Computed values

Q: What does DFT (LDA) give for Pb5CdSe3Te3 in P3m1?
A: The reciprocal of the direction-averaged inverse hole effective mass is 0.190 m0.